| compound | theory | remark | result |
|---|---|---|---|
| BaTe3(100) (P-421m) on GaAs(111)A (F-43m), fit 3 | r2SCAN+rVV10 with HSE06 band edges | - | band offset VBM(BaTe3) − VBM(GaAs) 0.0317 eV; band offset CBM(BaTe3) − CBM(GaAs) 0.109 eV |
| MgSe(100) (Fm-3m) on BaSiO3(001) (P212121) | r2SCAN+rVV10 with HSE06 band edges | - | band offset VBM(MgSe) − VBM(BaSiO3) 3.08 eV; band offset CBM(MgSe) − CBM(BaSiO3) -0.839 eV |
| CaGa4O7(100) (C2/c) on AlInAs2(001) (P-4m2) [zincblende (100)] | r2SCAN+rVV10 with HSE06 band edges | - | band offset VBM(CaGa4O7) − VBM(AlInAs2) -2.14 eV; band offset CBM(CaGa4O7) − CBM(AlInAs2) 0.946 eV |
| Pnma TaVO5(101) on P63/mmc WSe2(0001) | r2SCAN+rVV10 with HSE06 band edges | - | band offset VBM(TaVO5) − VBM(WSe2) -3.46 eV; band offset CBM(TaVO5) − CBM(WSe2) -1.38 eV |
| GeTe(110) (Fm-3m) on TiPtSn(110) (F-43m) | r2SCAN+rVV10 with HSE06 band edges | - | band offset VBM(GeTe) − VBM(TiPtSn) 0.406 eV; band offset CBM(GeTe) − CBM(TiPtSn) -0.518 eV |
| Fm-3m Na2O(111) on Fd-3m Si(111), fit 2 | r2SCAN+rVV10 with HSE06 band edges | - | band offset VBM(Na2O) − VBM(Si) -0.530 eV; band offset CBM(Na2O) − CBM(Si) 1.95 eV |
| Rb2PtS2(011) (Immm) on Mg2Si(110) (Fm-3m) | r2SCAN+rVV10 with HSE06 band edges | - | band offset VBM(Rb2PtS2) − VBM(Mg2Si) -1.81 eV; band offset CBM(Rb2PtS2) − CBM(Mg2Si) 0.0656 eV |
| SnS2(0001) (P-3m1) on RbTmS2(10-14) (R-3m) | r2SCAN+rVV10 with HSE06 band edges | 4f levels left out | band offset VBM(SnS2) − VBM(RbTmS2) -1.68 eV; band offset CBM(SnS2) − CBM(RbTmS2) -2.58 eV |
| C2/m CuNbO3(110) on P41212 TeO2(101) | r2SCAN+rVV10 with HSE06 band edges | - | band offset VBM(CuNbO3) − VBM(TeO2) 1.08 eV; band offset CBM(CuNbO3) − CBM(TeO2) -0.805 eV |
| NaCl(100) (Fm-3m) on Rb2PtS2(001) (Immm) | r2SCAN+rVV10 with HSE06 band edges | - | band offset VBM(NaCl) − VBM(Rb2PtS2) -4.75 eV; band offset CBM(NaCl) − CBM(Rb2PtS2) -0.471 eV |
| Sr2Si(001) (Pnma) on GaAs(100) (F-43m) | r2SCAN+rVV10 with HSE06 band edges | - | band offset VBM(Sr2Si) − VBM(GaAs) 0.0879 eV; band offset CBM(Sr2Si) − CBM(GaAs) -0.426 eV |
| ZrGeO4(001) (I41/a) on Zr3GeO8(001) (I-42m) | r2SCAN+rVV10 with HSE06 band edges | - | band offset VBM(ZrGeO4) − VBM(Zr3GeO8) -0.0953 eV; band offset CBM(ZrGeO4) − CBM(Zr3GeO8) 0.0116 eV |
| Pbam Bi2Al4O9(010) on Cmc21 Bi2SiO5(100) | r2SCAN+rVV10 with HSE06 band edges | - | band offset VBM(Bi2Al4O9) − VBM(Bi2SiO5) -0.967 eV; band offset CBM(Bi2Al4O9) − CBM(Bi2SiO5) -0.845 eV |
| ZnSnAs2(110) (I-42d) on Ge(110) (Fd-3m) | r2SCAN+rVV10 with HSE06 band edges | - | band offset VBM(ZnSnAs2) − VBM(Ge) -0.454 eV; band offset CBM(ZnSnAs2) − CBM(Ge) -0.482 eV |
| CuInS2(110) (I-42d) on KMgH3(110) (Pm-3m) | r2SCAN+rVV10 with HSE06 band edges | - | band offset VBM(CuInS2) − VBM(KMgH3) 1.17 eV; band offset CBM(CuInS2) − CBM(KMgH3) -1.26 eV |
| WS2(0001) (P63/mmc) on CuAlO2(10-10) (P63/mmc) | r2SCAN+rVV10 with HSE06 band edges | - | band offset VBM(WS2) − VBM(CuAlO2) 0.668 eV; band offset CBM(WS2) − CBM(CuAlO2) -1.33 eV |